Simulation summary

* Ra4TeSH4 [No. 65]: HSE06 polycrystalline shear modulus in the Voigt-Reuss-Hill approximation 13.23 GPa, aggregate Young's modulus Y (VRH) 34.78 GPa, excess enthalpy over a mechanical mixture of I4/mmm Ra2TeH2 and I4/mmm Ra2SH2 24.23 meV per atom, ν (Hill average) 0.315, polycrystalline longitudinal sound velocity 2.746 km s⁻¹, polycrystalline transverse sound velocity 1.428 km s⁻¹
* ZrSn2S6 (zirconium tin sulfide) [No. 162]: LDA polycrystalline shear modulus in the Voigt-Reuss-Hill approximation 20.97 GPa, aggregate Young's modulus Y (VRH) 53.39 GPa, elastic stiffness constant C11 113.4 GPa, elastic stiffness constant C12 37.81 GPa, elastic stiffness constant C13 20.52 GPa
* Mg2GePbP4 [No. 82]: PBEsol polycrystalline shear modulus in the Voigt-Reuss-Hill approximation 25.82 GPa, aggregate Young's modulus Y (VRH) 67.84 GPa, elastic stiffness constant C11 85.32 GPa, elastic stiffness constant C12 48.26 GPa, elastic stiffness constant C13 50.57 GPa, elastic stiffness constant C33 77.43 GPa
* WPd8 intermetallic [No. 139]: SevenNet-0 (machine-learned potential) polycrystalline shear modulus in the Voigt-Reuss-Hill approximation 46.85 GPa, aggregate Young's modulus Y (VRH) 128.9 GPa, elastic stiffness constant C11 256.2 GPa, elastic stiffness constant C12 110.8 GPa, elastic stiffness constant C13 154.6 GPa, elastic stiffness constant C33 205.6 GPa
* RbNaPtC6N6 [P312]: PBEsol polycrystalline shear modulus in the Voigt-Reuss-Hill approximation 7.15 GPa, aggregate Young's modulus Y (VRH) 18.92 GPa, largest normal-mode wavenumber at the simulation cell's Brillouin-zone center 2259 cm-1, excess enthalpy over a mechanical mixture of P-31m Na2PtC6N6 and P-31m Rb2PtC6N6 3.917 meV per atom, ν (Hill average) 0.324, polycrystalline longitudinal sound velocity 3.269 km s⁻¹
* MnCr3Co4Ge4 (manganese chromium cobalt germanide) [No. 12]: PET-OMat-S (machine-learned potential) polycrystalline shear modulus in the Voigt-Reuss-Hill approximation 68.71 GPa, aggregate Young's modulus Y (VRH) 181.4 GPa, largest normal-mode wavenumber at the simulation cell's Brillouin-zone center 301.0 cm-1, excess enthalpy over a mechanical mixture of P63/mmc MnCoGe and P63/mmc CrCoGe 0.015 meV per atom, ν (Hill average) 0.320, polycrystalline longitudinal sound velocity 5.581 km s⁻¹
* KNaPH [P3m1]: r2SCAN polycrystalline shear modulus in the Voigt-Reuss-Hill approximation 9.76 GPa, aggregate Young's modulus Y (VRH) 25.05 GPa, elastic stiffness constant C11 48.23 GPa, elastic stiffness constant C12 19.58 GPa, elastic stiffness constant C13 4.18 GPa, elastic stiffness constant C33 31.01 GPa
* CdSiSb2 [No. 122]: PBEsol polycrystalline shear modulus in the Voigt-Reuss-Hill approximation 24.27 GPa, aggregate Young's modulus Y (VRH) 62.90 GPa, elastic stiffness constant C11 75.13 GPa, elastic stiffness constant C12 39.46 GPa, elastic stiffness constant C13 41.07 GPa
* ordered MgSe0.25S0.25Te0.5 [No. 82]: PBEsol+D3 polycrystalline shear modulus in the Voigt-Reuss-Hill approximation 12.34 GPa, aggregate Young's modulus Y (VRH) 33.90 GPa, largest normal-mode wavenumber at the simulation cell's Brillouin-zone center 332.9 cm-1, excess enthalpy over a mechanical mixture of I-42d Mg2SeTe and I-42d Mg2STe 1.228 meV per atom, ν (Hill average) 0.373, polycrystalline longitudinal sound velocity 4.240 km s⁻¹
* VMoSi4 (vanadium molybdenum silicide) [No. 67]: r2SCAN (remark: doubtful) polycrystalline shear modulus in the Voigt-Reuss-Hill approximation 160.5 GPa, ν (Hill average) 0.186, polycrystalline longitudinal sound velocity 8.679 km s⁻¹, polycrystalline transverse sound velocity 5.388 km s⁻¹, θD from elastic constants 752.5 K
* Ba2Y2TeSe3H2 [No. 69]: PET-OMAD-S (machine-learned potential) polycrystalline shear modulus in the Voigt-Reuss-Hill approximation 31.45 GPa, aggregate Young's modulus Y (VRH) 76.65 GPa, largest normal-mode wavenumber at the simulation cell's Brillouin-zone center 1532 cm-1, excess enthalpy over a mechanical mixture of P4/mmm BaYSe2H and P4/mmm BaYTe2H 10.38 meV per atom, ν (Hill average) 0.219, polycrystalline longitudinal sound velocity 4.152 km s⁻¹
* Hf3Ru2Ni [P4/mmm]: SevenNet-0 (machine-learned potential) polycrystalline shear modulus in the Voigt-Reuss-Hill approximation 18.20 GPa, aggregate Young's modulus Y (VRH) 52.75 GPa, elastic stiffness constant C11 187.5 GPa, elastic stiffness constant C12 158.3 GPa, elastic stiffness constant C13 165.6 GPa, elastic stiffness constant C33 190.3 GPa